[DFT (r2SCAN)] FeGe3O8H in Pm, #6: net moment = 0.00 μB per atom
[DFT (PBE)] Eu2Ni3Si5 in Ibam: net moment = 0.00 μB per atom
[DFT (r2SCAN)] InPd5Er2 in P4/mmm, #123 (remark: 4f moments left out): net moment = 0.00 μB per atom
[hybrid DFT (HSE06)] SrO2 in C2/c, #15: net moment = 0.00 μB per atom
[DFT (r2SCAN)] VK2AsO5 in Pma2, #28: net moment = 0.00 μB per atom
[r²SCAN+rVV10] InTlSi2Se6 in I4/mcm, #140: net moment = 0.00 μB per atom
[DFT (r2SCAN)] ZrHfB8 in Amm2, #38: net moment = 0.00 μB per atom
[r²SCAN+rVV10] OsNaO3 in R-3, #148: net moment = 0.00 μB per atom
[r²SCAN+rVV10] Ba2HfTe4 in Cmmm: net moment = 0.00 μB per atom
[DFT (PBE)] SnLi2Cs2Se4 in Ibam, #72: net moment = 0.00 μB per atom
[DFT (PBE)] HgCsPO4 in I-4, #82: net moment = 0.00 μB per atom
[DFT (r2SCAN)] UAu2Al2 in C2/m: net moment = 0.58 μB per atom
[HSEsol] Mg2Cu2Se2S in R-3m, #166: net moment = 0.00 μB per atom
[DFT (PBE)] Zn3Ni2Ca in P6/mmm, #191: net moment = 0.00 μB per atom
[DFT (r2SCAN)] Fe2Sr3O7 in Cmcm, #63 (remark: the magnetic order is undecided): net moment = 0.00 μB per atom
[r²SCAN+rVV10] Ti3Ta2Tc3 in P4mm: net moment = 0.00 μB per atom